* trigonal NbWTe₄ (niobium tungsten telluride) [P3̄m1], point defect V_{W} (q = 0), vs. pure elements, 48 atoms/cell: rVV10 defect formation energy 1.90 eV